r2SCAN+rVV10 gives PtInTe4 in C2/m a V_zz(Pt) of 3.92 ×10²¹ V/m² and a platinum electric field gradient (EFG) asymmetry parameter of 0.48.